Computed values

Formula  Symmetry  Case  Theory  Remark  Result  experimental value
ZnS  P42/mnm  (001) surface, 7.6 Å film  r2SCAN  -  E_surf 0.57 J/m^2  -
CdCuSb  F-43m  neutral Cu-on-Cd antisite, 24-atom cell  PBE  -  mean radial shift ⟨Δr⟩ of the defect's first neighbours (negative if inward) -0.106 Å; maximum host-atom displacement Δr_max 0.106 Å  -
CoNbO₄(100) surface  C2/m, #12  17.3 Å thin film  PBEsol+U  doubtful: the cells may differ in a second way, such as a distortion that only some of them made, so their differences needn't come from the stated change  E_vac − E_VBM 8.92 eV  -
1T-tin diselenide  P3̄m1, #164  freestanding sheet, 2L  MS2  -  CBM effective mass 0.32 m_0  -
TiAl₂(001) surface  I4₁/amd, #141  18.1 Å thin film  r2SCAN  -  vacuum work function 4.35 eV  -
ordered In₀.₂Ga₀.₄Al₀.₄P₀.₂As₀.₈  Cm, #8  -  r2SCAN  doubtful: it includes the strain energy of another functional's geometry  mixing enthalpy with respect to Cm In₃Al₂PAs₄ and Cm Ga₃Al₂PAs₄ 7.944 meV/atom  -
SbVC₂  R3m, #160  neutral vanadium on the Sb site, 28-atom supercell, elemental reference states  LDA  doubtful: it includes the strain energy of another functional's geometry  formation energy E_f -1.02 eV  -
AgCuIn₂S₄(100) surface  I4̄, #82  11.2 Å thin film  PBEsol  -  E_surf 0.81 J/m^2  -
ordered Ga₀.₂₅Al₀.₇₅P₀.₅Sb₀.₅(112̄0) surface  R3m, #160  8.3 Å thin film  PBE  -  E_vac − E_VBM 5.07 eV  -
wurtzite aluminum nitride(101̄0) surface  P6₃mc, #186  8.1 Å thin film  TPSS  -  electron affinity 2.91 eV  AlN (wurtzite, P63mc): electron affinity = 1.9 eV (298 K)
ordered GaP₀.₂As₀.₈(112̄0) surface  R3m, #160  4.0 Å thin film  PBEsol  -  E_vac − E_VBM 5.29 eV  -
CaHgF4  Cmmm  (010) surface, 11.1 Å film  PBE  -  E_vac − E_VBM 7.03 eV  -
thallium fluoride-I  -  freestanding sheet, 1 layer thick  GLLB-SC  -  calculated energy band gap 6.40 eV  -
zircon-type thorium germanate  -  -  PBEsol  -  calculated energy band gap 3.90 eV  -
Nb₃MoCo₂  Fmm2, #42  -  PET-OMat-S (machine-learned potential)  without LO-TO splitting  highest optical phonon frequency at Γ 304 1/cm  -
ordered Ta₀.₅Nb₀.₅N(112̄0) surface  P6̄m2, #187  8.9 Å thin film  PBE  -  mean distance to the closest neighbouring atom 2.117 Å; extent of the slab's atomic coordinates along the surface normal 7.415 Å; shortest interatomic distance d_min 2.012 Å  -
SnPtS4  P2/m  sheet, 2 layers  LDA  -  E_vac − E_VBM 6.27 eV  -
HfTaC₂  Cm, #8  -  r²SCAN+rVV10  doubtful: it includes the strain energy of another functional's geometry  ΔHf -1.00 eV/atom  -
MgCu₂ZrC₂  P4/mmm, #123  -  RPBE  -  near-Fermi-level density of states (DOS, window half-width ≈ 0.4 eV) 0.476 states/eV per atom  -
CoNiAl₂(001) surface  P2₁, #4  13.7 Å thin film  PBE  doubtful: it includes the strain energy of another functional's geometry  E_surf 2.42 J/m^2  -
TeO2  P43212  (001) surface, 7.4 Å film  PBEsol  -  electron affinity 2.79 eV  -
PtCrSb₂  -  (101̄0) thin film, approximately 7 Å thick  AM05  -  calculated energy band gap 0.00 eV  -
InGaAlAs₃  -  (112̄0) thin film, ca. 8 Å thick, in the ordered crystal's own setting, outermost As sites occupied by Sb  HSE06@PBE  -  calculated Eg^dir 2.022 eV  -
MoSSe  P3̄m1, #164  freestanding sheet, 3L  PBE+D3(BJ)  -  cleaving energy 0.57 J/m^2  -